Calculated properties

transition-state theory on optB88-vdW//r2SCAN+rVV10 gives the reaction [C2H3O2]* + CoCp(CO)2 → [C2H3O2]Co(C5H5)(CO)* + CO (CoCp(CO)2 = dicarbonyl(cyclopentadienyl)cobalt) at a full inhibitor layer of acetic acid (bound by AcOH + OH* → C2H3O2* + H2O; 3.4 per nm²), less one molecule per cell, on amorphous SiO2 surface bearing 4.1 OH groups per nm² (1.45 nm² cell, gas at 10 Pa) (remark: not checked against measurements; an unconfirmed saddle; one patch of a glass that a learned potential made; the slab has a lower form; with estimated vibrations) an Arrhenius activation energy of the reaction from the adsorbed state at 250 °C of 1.79 eV, a log10 of the first-order rate constant for reaction of the adsorbed species, in s⁻¹, at 250 °C of -4.4, a log10 kr (reverse reaction, kr in s⁻¹) at 250 °C of 9.1 and a log10 of the probability of reaction per gas-surface collision at 250 °C of -14.9. r2SCAN+rVV10 gives the reaction C4H10O3P* + H* → BuPO3H2 at a full inhibitor layer of butylphosphonic acid (bound by BuPO3H2 + OH* → PC4H10O3* + H2O; 1.4 per nm²) on amorphous WO3 with an OH density of 4.1 nm⁻², as a model of native W oxide (1.46 nm² cell) (remark: this method missed its lab check on layers' densities and losses; one patch of a glass that a learned potential made; the reference surface relaxed to a lower form) an activation energy barrier of 0.16 eV, a ΔE_rxn (adsorbed products) of 0.15 eV, a reaction energy with products at infinite separation of 2.60 eV and an E_des of the gaseous product of 2.45 eV. transition-state theory on HSE06-D3(BJ)//r2SCAN+rVV10 predicts that the reaction [C6H6N]* + HfCl4 → Cl* + [C6H6N]HfCl3 at a full inhibitor layer of aniline (bound by aniline + OH* → C6H6N* + H2O; 4.6 per nm²), less one molecule per cell, on hydroxylated monoclinic HfO2(-111), with 2.3 terminal OH and 2.3 bridging OH per nm² (1.31 nm² cell, gas at 10 Pa) (remark: not checked against measurements; from a constrained structure, not a true saddle; the top may be a constrained point on the way into the layer; with estimated vibrations) has a common logarithm of the net per-site reaction rate in s⁻¹ at 150 °C, competition from other reactions ignored of 0.8, a common logarithm of the net per-site reaction rate in s⁻¹ at 250 °C, competition from other reactions ignored of 1.4 and a common logarithm of the net per-site reaction rate in s⁻¹ at 350 °C, competition from other reactions ignored of 1.2. transition-state theory on ωB97M-V//r2SCAN+rVV10 predicts that diethylzinc adsorbed on a full inhibitor layer of (dimethylamino)trimethylsilane (bound by SiMe3(NMe2) + H* → SiC3H9* + C2H7N; 2.7 per nm²) on amorphous Al2O3 with 7.2 OH per nm² (1.11 nm² cell, gas at 10 Pa) (remark: not checked against measurements; one patch of a glass that a learned potential made; the slab has a lower form; with estimated vibrations) has a log10 θ_mol,eq (fractional, non-reactive) at 250 °C of -5.9. transition-state theory on HSE06-D3(BJ)//r2SCAN+rVV10 predicts that the reaction O-H* + Hf(NMe2)4 → O-Hf(NMe2)3* + HNMe2 (Hf(NMe2)4 = tetrakis(dimethylamido)hafnium) at a full inhibitor layer of 3-hexyne (bound by hexyne + H* → C6H11*; 2.8 per nm²) on wurtzite CoO(0001) with 5.7 bridging OH per nm² (a model of cobalt's native oxide) (1.40 nm² cell, gas at 10 Pa) (remark: not checked against measurements; from a constrained structure, not a true saddle; with estimated vibrations) has a log10 of the first-order rate constant for reaction of the adsorbed species, in s⁻¹, at 250 °C of -32.0. transition-state theory on r2SCAN+rVV10 predicts that the reaction [C3H4F3S]* + Hf(NMe2)4 → NMe2* + [C3H4F3S]Hf(NMe2)3 (Hf(NMe2)4 = tetrakis(dimethylamido)hafnium) at a full inhibitor layer of CF3C2H4SH (bound by CF3C2H4SH → C3H4SF3* + ½ H2; 5.7 per nm²) on bare Ru(0001) (1.57 nm² cell, gas at 10 Pa) (remark: not checked against measurements; a surface atom is drawn up, over an unknown barrier; an inhibitor lifts off the surface, over an unknown barrier; from a constrained structure, not a true saddle; the final products' energy is unknown; with estimated vibrations) has a common logarithm of the net per-site reaction rate in s⁻¹ at 150 °C, competition from other reactions ignored of -95.8, a common logarithm of the net per-site reaction rate in s⁻¹ at 250 °C, competition from other reactions ignored of -78.8 and a common logarithm of the net per-site reaction rate in s⁻¹ at 350 °C, competition from other reactions ignored of -67.2. RPBE//r2SCAN+rVV10 predicts that the reaction Ir(MeCp)(chd) → C12H14Ir* + H* (by C-H scission; Ir(MeCp)(chd) = (1,3-cyclohexadiene)(methylcyclopentadienyl)iridium) on clean Cu(111) (0.88 nm² cell) (remark: r2SCAN+rVV10 missed its lab check on barriers) has a barrier height measured from the adsorbed state of 1.78 eV and a transition-state energy relative to the separated reactants of 2.26 eV. transition-state theory on HSE06-D3(BJ)//r2SCAN+rVV10 gives the reaction Ru(PhEt)(Et-chd) → Ru(PhEt)* + Et-chd (Ru(PhEt)(Et-chd) = (1-ethyl-1,4-cyclohexadiene)(ethylbenzene)ruthenium) on Si(100)-(2×1), with one Cl on each dimer atom (1.18 nm² cell, gas at 10 Pa) (remark: r2SCAN+rVV10 missed its lab check on sticking probabilities; a lower path may exist; a spin crossing wasn't calculated; crowded by its periodic images; its electronic state is in doubt) a log10 kr (reverse reaction, kr in s⁻¹) at 250 °C of 6.9 and a log10 of the probability of reaction per gas-surface collision at 250 °C of -14.5.